Simulation summary

Ga₂PN in P4̄m2, No. 115 by PBE => energy relative to the composition-weighted average of GaN and GaP in their F4̄3m forms 229.3 meV atom⁻¹